Computed values

Compound; System; Functional; Remark; Result
Al(CH3) adsorbed on Rh(111); -; RPBE//rev-vdW-DF2; the same calculation in rev-vdW-DF2 missed its lab check; formation energy (against Al(s), CH4(g) and H2(g)) -0.91 eV
H_i near the a-Al2O3/a-InGa3Zn2O8 interface; 6.4 Å into the amorphous InGa3Zn2O8 from interface 1, bonded to 1 O at charge +1, bonded to 2 Zn at charge -1, Fermi level at the VBM of amorphous InGa3Zn2O8, against H2 molecules; HISS; "one site in one model; not checked against measurements"; "formation energy (charge +1) -3.93 eV; formation energy (charge -1) 4.27 eV"
Al/Sc-terminated Al3Sc(111) with adsorbed cyclo-CH2CH2CH2CH2CH; -; optB88-vdW//rev-vdW-DF2; the same calculation in rev-vdW-DF2 missed its lab check; formation energy (against CH4(g) and H2(g)) 3.52 eV
adsorbed CCHC(CHC)CHC on Co(0001); -; r2SCAN+rVV10//rev-vdW-DF2; "the same calculation in rev-vdW-DF2 missed its lab check; its magnetic state may differ from rev-vdW-DF2's"; formation energy (against CH4(g) and H2(g)) 10.12 eV
vacant O site near the boundary between non-crystalline Al2O3 and non-crystalline In3GaZn2O8; 4.2 Å into the amorphous Al2O3 from interface 2, at a site bonded to 3 Al, Fermi level at the VBM of amorphous In3GaZn2O8, against O2 molecules; HISS; "one site in one model; not checked against measurements"; "formation energy (charge +1) 2.75 eV; formation energy (charge 0) 6.66 eV"
F on O's site in amorphous Ga-Zn oxide (Ga:Zn = 1:2); at an O site originally bonded to Ga at 1.85 Å, Zn at 1.97 Å, Zn at 2.02 Å, Zn at 2.12 Å, Fermi level at the conduction band minimum, against ½F2 and ½O2; r²SCAN; "a learned potential made the glass; not checked against measurements; one site in one model"; "formation energy (charge +1) -0.93 eV; formation energy (charge -1) -0.03 eV"
Ta(CH3)Cl adsorbed on the Si-terminated TaSi2(10-12) surface; -; optB88-vdW//rev-vdW-DF2; the same calculation in rev-vdW-DF2 missed its lab check; formation energy (against Ta(s), CH4(g), HCl(g) and H2(g)) -1.21 eV
cyclo[CCHCHCHCH]* on Al-terminated θ-CuAl2(001); -; r2SCAN+rVV10//rev-vdW-DF2; the same calculation in rev-vdW-DF2 missed its lab check; formation energy (against CH4(g) and H2(g)) 5.70 eV
cyclo[CH2CH2CH2CH2CH] adsorbed on Ni/Si-terminated NiSi(010) (axes b < a < c); -; optB88-vdW//rev-vdW-DF2; the same calculation in rev-vdW-DF2 missed its lab check; formation energy (against CH4(g) and H2(g)) 2.86 eV
adsorbed SiN(CH3)2 on Mo(321); -; RPBE//rev-vdW-DF2; the same calculation in rev-vdW-DF2 missed its lab check; formation energy (against CH4(g), NH3(g), SiH4(g) and H2(g)) 0.44 eV
SiH2N(C(CH3)(NCH3))(CH3) adsorbed on the Ru(0001) surface; -; rev-vdW-DF2; "this method missed its lab check; some starts fell apart, so it may be short-lived"; formation energy (against CH4(g), NH3(g), SiH4(g) and H2(g)) 0.53 eV
amorphous In-Zn-O (In:Zn = 1:3) containing one interstitial O2 molecule; at a site beside a void where it rests at charge 0 as a triplet O2 molecule, with O bonded to Zn at 2.23 Å, and O bonded to In at 2.48 Å, Fermi level at the conduction band minimum, against O2 gas; DD-PBE0; "a learned potential made the glass; not checked against measurements, and a related check on crystals missed; without dispersion; one site in one model"; "formation energy (charge 0) 1.99 eV; formation energy (charge -1) 0.47 eV; formation energy (charge -2) 0.00 eV"
F-doped amorphous In-Zn-O (one F_O, In:Zn = 1:1); at an O site originally bonded to In at 2.10 Å, In at 2.14 Å, In at 2.17 Å, In at 2.18 Å, Fermi level at the conduction band minimum, against ½F2 and ½O2; HSE06 (relaxed in HSE06); "a learned potential made the glass; not checked against measurements; one site in one model"; "formation energy (charge +1) -1.03 eV; formation energy (charge -1) 1.35 eV"
Cl_O in amorphous In-Ga-Zn-O (In:Ga:Zn = 2:2:1); at an O site originally bonded to In at 2.12 Å, Zn at 2.13 Å, In at 2.19 Å, In at 2.25 Å, Fermi level at the conduction band minimum, against ½Cl2 and ½O2; r²SCAN; "a learned potential made the glass; not checked against measurements; one site in one model; includes a lasting rearrangement of the glass"; formation energy (charge -1) 3.60 eV
AlHI adsorbed on Al/Co-terminated CoAl(110); -; RPBE//rev-vdW-DF2; "the same calculation in rev-vdW-DF2 missed its lab check; some starts fell apart, so it may be short-lived"; formation energy (against Al(s) and HI(g)) -2.71 eV
Al(CH3)F adsorbed on the Al-terminated Al3Ti(110) surface; -; RPBE//rev-vdW-DF2; the same calculation in rev-vdW-DF2 missed its lab check; formation energy (against Al(s), CH4(g), HF(g) and H2(g)) -1.40 eV
SiOCH(CH2N(CH3)2)(CH3) adsorbed on Ni(111); -; optB88-vdW//rev-vdW-DF2; the same calculation in rev-vdW-DF2 missed its lab check; formation energy (against CH4(g), NH3(g), H2O(g), SiH4(g) and H2(g)) 1.72 eV
CH3CH2CH2CH adsorbed on the Al/Ni termination of NiAl(110); -; optB88-vdW//rev-vdW-DF2; the same calculation in rev-vdW-DF2 missed its lab check; formation energy (against CH4(g) and H2(g)) 3.23 eV
adsorbed CH2C(O)CHNC on Cu(111); -; rev-vdW-DF2; this method missed its lab check; formation energy (against CH4(g), NH3(g), H2O(g) and H2(g)) 7.19 eV
adsorbed OOH on Ir(111); -; r2SCAN+rVV10//rev-vdW-DF2; "the same calculation in rev-vdW-DF2 missed its lab check; some starts fell apart, so it may be short-lived"; formation energy (against H2O(g) and H2(g)) 3.35 eV
HCO on a ScSi(010) surface terminated by both Sc and Si atoms (indexed with c < a < b); -; optB88-vdW//rev-vdW-DF2; "the same calculation in rev-vdW-DF2 missed its lab check; the program warned about an electronic state"; formation energy (against CH4(g), H2O(g) and H2(g)) 0.53 eV
Cl_O in amorphous In-Ga-Zn-O (In:Ga:Zn = 5:1:3); at an O site originally bonded to In at 2.07 Å, Zn at 2.15 Å, In at 2.23 Å, In at 2.34 Å, Fermi level at the conduction band minimum, against ½Cl2 and ½O2; HSE; "a learned potential made the glass; not checked against measurements; one site in one model; may include the glass's own relaxation"; formation energy (charge +1) 0.32 eV
Al(C2H5)2 adsorbed on the Al/Rh termination of RhAl(110); -; r2SCAN+rVV10//rev-vdW-DF2; the same calculation in rev-vdW-DF2 missed its lab check; formation energy (against Al(s), CH4(g) and H2(g)) 1.35 eV
SiBrI adsorbed on the Si-terminated NbSi2(10-12) surface; -; RPBE//rev-vdW-DF2; "the same calculation in rev-vdW-DF2 missed its lab check; some starts fell apart, so it may be short-lived"; formation energy (against HBr(g), SiH4(g), HI(g) and H2(g)) -1.47 eV